Calculated properties

- Lu3Sc5Ni8 [Pm-3m]: r2SCAN magnetic moment 0.00 μB per atom
- CaTi2O4 [I41/a]: r2SCANh magnetic moment 0.00 μB per atom
- CeNb2Sb4 [C2/m]: r2SCAN+rVV10 magnetic moment 0.00 μB per atom
- Rb2PbSn [C2/c]: r2SCAN+rVV10 magnetic moment 0.00 μB per atom
- Li3CaAgSeI4 [P3m1]: r2SCAN magnetic moment 0.00 μB per atom
- Cu3FeO6 [Ibca]: r2SCAN+U (remark: the magnetic order is undecided) magnetic moment 0.10 μB per atom
- CuZnNiO3 [Cm]: r2SCAN+U (remark: the magnetic order is undecided) magnetic moment 0.17 μB per atom
- Ni2S3 [Pmmn]: r2SCAN+rVV10 magnetic moment 0.00 μB per atom
- InVO4 [Pca21]: r2SCANh magnetic moment 0.00 μB per atom
- Ba2MoSnAs4 [Cm]: r2SCAN magnetic moment 0.00 μB per atom
- NbAu4 [I4/mmm]: r2SCAN magnetic moment 0.00 μB per atom
- Ni2Cu3Bi3 [P4/mmm]: r2SCAN+rVV10 magnetic moment 0.00 μB per atom